* Sn<sub>5</sub>Ge<sub>4</sub>Si<sub>3</sub> (space group Cm, No. 8): r2SCAN lattice constant a 15.75 angstrom, b-axis lattice constant 4.212 angstrom, unit-cell parameter c 10.13 angstrom
* In<sub>2</sub>Pd<sub>4</sub>La (space group I4/mmm, No. 139): r2SCAN lattice constant a 6.849 angstrom, unit-cell parameter c 5.750 angstrom, calculated density 9.779 g/cm^3, nearest-neighbor distance averaged over all atoms 2.805 angstrom, smallest interatomic separation 2.759 angstrom
* Al<sub>2</sub>CaO<sub>4</sub> (space group P2<sub>1</sub>/m, No. 11), Na<sub>Al</sub> (site 1 of 2), sublattice concentration 1/8: r2SCAN lattice constant a 5.649 angstrom, b-axis lattice constant 3.775 angstrom, unit-cell parameter c 7.196 angstrom, ⟨d<sub>NN</sub>⟩ (dopant site, 6-fold coordination) 2.199 angstrom, per-atom volume change ΔV/V<sub>0</sub> 4.000 %
* TaZrSi (space group P4/nmm, No. 129): r2SCAN lattice constant a 3.827 angstrom, unit-cell parameter c 7.436 angstrom
* auricupride (Cu<sub>3</sub>Au): r2SCAN lattice constant a 3.734 angstrom [measured: a = 3.76 Å (Cu3Au type (L1_2))]
* Pd<sub>3</sub>Au<sub>4</sub>Mn<sub>2</sub> (space group C2/m, No. 12): r2SCAN (remark: not the ground state) lattice constant a 9.003 angstrom, b-axis lattice constant 4.014 angstrom, unit-cell parameter c 8.451 angstrom, calculated density 13.98 g/cm^3, nearest-neighbor distance averaged over all atoms 2.792 angstrom, ∠(a, c) of the conventional cell 108.8 °
* Zn<sub>5</sub>Cd<sub>3</sub>S<sub>6</sub>Te<sub>2</sub> (space group P3m1, No. 156): r2SCAN lattice constant a 4.068 angstrom, unit-cell parameter c 26.68 angstrom
* PtRu (space group C2/m, No. 12), Ni<sub>Pt</sub>, sublattice concentration 1/18: r2SCAN lattice constant a 4.698 angstrom, b-axis lattice constant 2.714 angstrom, unit-cell parameter c 9.120 angstrom, ⟨d<sub>NN</sub>⟩ (dopant site, 12-fold coordination) 2.733 angstrom, per-atom volume change ΔV/V<sub>0</sub> -0.837 %
* Al<sub>7</sub>InP<sub>3</sub>As<sub>5</sub> (space group Cm, No. 8): r2SCAN lattice constant a 17.44 angstrom, b-axis lattice constant 3.998 angstrom, unit-cell parameter c 13.26 angstrom
* VSiC<sub>2</sub> (space group P3m1, No. 156), Ga<sub>Si</sub> (site 2 of 3), sublattice concentration 1/12: r2SCAN lattice constant a 3.130 angstrom, unit-cell parameter c 15.53 angstrom, ⟨d<sub>NN</sub>⟩ (dopant site, 4-fold coordination) 2.014 angstrom, per-atom volume change ΔV/V<sub>0</sub> 0.726 %
* SnSiO4 (space group Cmmm), Al substituting for Si, 1 in 4: r2SCAN lattice constant a 6.310 angstrom, b-axis lattice constant 6.442 angstrom, unit-cell parameter c 2.968 angstrom, ⟨d<sub>NN</sub>⟩ (dopant site, 6-fold coordination) 1.931 angstrom, per-atom volume change ΔV/V<sub>0</sub> 2.054 %
* Pt<sub>2</sub>HfS<sub>2</sub>Se<sub>4</sub> (space group C2/m, No. 12): HSE06+D3 lattice constant a 13.81 angstrom, b-axis lattice constant 3.660 angstrom, unit-cell parameter c 8.193 angstrom, calculated density 7.911 g/cm^3, nearest-neighbor distance averaged over all atoms 2.470 angstrom, ∠(a, c) of the conventional cell 105.9 °
* Co3Ni5Cu2 (space group P3m1), Pt substituting for Ni (site 2 of 5), 6.67% Pt: PBEsol lattice constant a 2.478 angstrom, unit-cell parameter c 20.26 angstrom, ⟨d<sub>NN</sub>⟩ (dopant site, 12-fold coordination) 2.510 angstrom, per-atom volume change ΔV/V<sub>0</sub> 1.736 %
* Au2In3 (space group P-3m1), Ag substituting for Au, 8.33% Ag: r2SCAN lattice constant a 4.570 angstrom, unit-cell parameter c 6.405 angstrom, ⟨d<sub>NN</sub>⟩ (dopant site, 11-fold coordination) 3.056 angstrom, per-atom volume change ΔV/V<sub>0</sub> -0.350 %
* Ta<sub>2</sub>LuYO<sub>8</sub> (space group C2, No. 5): r2SCAN lattice constant a 6.965 angstrom, b-axis lattice constant 10.91 angstrom, unit-cell parameter c 5.052 angstrom, ∠(a, c) of the conventional cell 130.8 °
* Ga<sub>5</sub>Rh<sub>2</sub>Ba (space group C2/m, No. 12): r2SCAN lattice constant a 11.42 angstrom, b-axis lattice constant 7.119 angstrom, unit-cell parameter c 4.206 angstrom, calculated density 7.226 g/cm^3, nearest-neighbor distance averaged over all atoms 2.567 angstrom, mean interatomic distance between rhodium and its 7 nearest neighbouring atoms 2.519 angstrom
* Zn<sub>7</sub>S<sub>4</sub>Se<sub>3</sub> (space group Cm, No. 8): r2SCAN lattice constant a 16.96 angstrom, b-axis lattice constant 3.895 angstrom, unit-cell parameter c 9.533 angstrom
* NiBa<sub>3</sub>O<sub>4</sub> (space group R-3c, No. 167), Mn<sub>Ni</sub>, sublattice concentration 1/4: r2SCAN lattice constant a 7.866 angstrom, unit-cell parameter c 16.63 angstrom, ⟨d<sub>NN</sub>⟩ (dopant site, 3-fold coordination) 1.911 angstrom, per-atom volume change ΔV/V<sub>0</sub> 0.742 %
* MoN (space group P6<sub>3</sub>/mmc, No. 194): r2SCAN lattice constant a 2.845 angstrom, unit-cell parameter c 11.39 angstrom
* Cu3Au-type Cu<sub>3</sub>Pt, Mn<sub>Pt</sub>, sublattice concentration 1/8: r2SCAN lattice constant a 3.682 angstrom, ⟨d<sub>NN</sub>⟩ (dopant site, 12-fold coordination) 2.595 angstrom, per-atom volume change ΔV/V<sub>0</sub> -0.092 %
* Ga<sub>5</sub>P<sub>2</sub>AsSb<sub>2</sub> (space group C2, No. 5), Ge<sub>P</sub> (site 1 of 2), sublattice concentration 1/6: r2SCAN lattice constant a 5.756 angstrom, b-axis lattice constant 29.11 angstrom, unit-cell parameter c 4.080 angstrom, ⟨d<sub>NN</sub>⟩ (dopant site, 4-fold coordination) 2.445 angstrom, per-atom volume change ΔV/V<sub>0</sub> 0.762 %
* CdAs<sub>2</sub> (space group I4<sub>1</sub>22, No. 98), Bi<sub>As</sub>, sublattice concentration 1/16: r2SCAN lattice constant a 8.106 angstrom, unit-cell parameter c 4.741 angstrom, ⟨d<sub>NN</sub>⟩ (dopant site, 4-fold coordination) 2.835 angstrom, per-atom volume change ΔV/V<sub>0</sub> 1.972 %
* SnTi<sub>2</sub>Sr<sub>3</sub>O<sub>9</sub> (space group P-3m1, No. 164): PBEsol lattice constant a 5.579 angstrom, unit-cell parameter c 6.845 angstrom
* Co3Pd2 (space group P3m1), Ag substituting for Pd (site 2 of 4), 25% Ag: r2SCAN lattice constant a 2.652 angstrom, unit-cell parameter c 21.11 angstrom, ⟨d<sub>NN</sub>⟩ (dopant site, 12-fold coordination) 2.747 angstrom, per-atom volume change ΔV/V<sub>0</sub> 1.584 %